Simulation summary

1. tetragonal Hf2NbC3 (I4/mmm), neutral Nb-on-Hf antisite defect (NbHf), relative to the pure elements, supercell of 30 atoms: mBEEF (remark: doubtful: it includes the strain energy of another functional's geometry) defect formation energy 1.01 eV
2. orthorhombic Ba2Ag4Bi3Sb (C222), Ge substituting for Bi (GeBi) (5-fold site), site fraction 1/9: HSE density of states within about 0.4 eV of the Fermi level 0.313 states/eV per atom
3. TiCr2Te5S (Cm): HSE largest spin moment on one atom 3.296 μB
4. L12 Pt3Ag (Pm-3m), Sc substituting for Pt (ScPt), site fraction 1/24: r²SCAN lattice constant a 3.977 Å, mean distance from the doped site to its 12 nearest neighbours 2.802 Å, change in volume per atom 0.625 %
5. (11-20)-oriented rhombohedral Ba2Rh2Zn surface (R-3m), 8.9 Å thick: GAM work function 2.54 eV
6. Ca4Zn2Al (R-3m), (10-11) surface, 8.7 Å film: LDA density of states within about 0.2 eV of the Fermi level 0.783 states/eV per atom
7. Mo12Ir2PtAl (Pmm2), neutral Ir vacancy (site 1 of 2), 32-atom cell, from the pure elements: r²SCAN defect formation energy 3.26 eV
8. scheelite-type ZrGeO4, vanadium substituting for Ge, site fraction 1/8: r²SCAN+rVV10 net spin moment of the cell 1 μB, largest spin moment on one atom 0.793 μB
9. tetragonal AgCu5 (P4/mmm), neutral Cu-site vacancy (VCu) (site 1 of 3), 54-atom host supercell: GGA-PBEsol density of states within about 0.4 eV of the Fermi level 0.300 states/eV per atom
10. hexagonal TaMo2SnS8 (P-6m2): r²SCAN+rVV10 density of states within about 0.4 eV of the Fermi level 0.208 states/eV per atom
11. monoclinic PtV2Te6 (C2/m), freestanding sheet, 2-layer: r²SCAN+D3(BJ) cleavage energy 0.50 J/m2
12. Re3P4 (P-1), W substituting for Re (11-fold site), 1 in 15: SOGGA density of states within about 0.4 eV of the Fermi level 0.410 states/eV per atom
13. rhombohedral GeBi2Te4 (R-3m): r²SCAN+rVV10 lattice constant a 4.331 Å, lattice constant c 42.05 Å; vs measured: a = 4.324, c = 41.38 Å (hexagonal)
14. triclinic CaMgP2Te3Se3 (P1): HSE06+D3 energy of mixing from CaMgP2Se6 and CaMgP2Te6 in the R3 structure 7.951 meV/atom
15. Ni6In2C (Fm-3m), (111) surface, 8.6 Å film: HSE density of states within about 0.2 eV of the Fermi level 0.386 states/eV per atom
16. Cs2PdTeO6 (P-3m1), (11-20) surface, 12.8 Å film: HSE12s computed smallest direct gap 3.774 eV
17. Hf3TaSe8, neutral Se-site vacancy (VSe) (site 4 of 4) in a sheet, 36-atom host supercell: HSE work function 4.89 eV
18. K3PdH5 (P4/mbm), Sr substituting for K (10-fold site), 1 in 12: GGA-PBEsol (remark: doubtful: the moment doesn't fit the electron count, so bands are partly filled on this k-mesh) net spin moment of the cell 0.549 μB, largest spin moment on one atom 0.023 μB
19. orthorhombic MoNi2Si3 (Pmc2_1), neutral Ni-site vacancy (VNi) (next to 3 Mo, 2 Ni and 5 Si), 24-atom host supercell: GGA-PBEsol density of states within about 0.4 eV of the Fermi level 0.294 states/eV per atom
20. (110)-oriented tetragonal Hf2AgCu surface (P4mm), 7.0 Å thick: r²SCAN density of states within about 0.2 eV of the Fermi level 0.726 states/eV per atom
21. monoclinic NaLi3Mn2Br4Cl4 (Pm): SCAN (remark: doubtful) mean electron mass 1.95 m_e
22. monoclinic Pt2Cu3 (C2/m): MS0 density of states within about 0.4 eV of the Fermi level 0.658 states/eV per atom
23. monoclinic PdSeO3 (C2/m), freestanding sheet, 3-layer: r²SCAN+rVV10 mean electron mass 1.16 m_e
24. (100)-oriented tetragonal Mg8Bi surface (I4/mmm), 19.4 Å thick: WC (remark: doubtful) density of states within about 0.2 eV of the Fermi level 0.389 states/eV per atom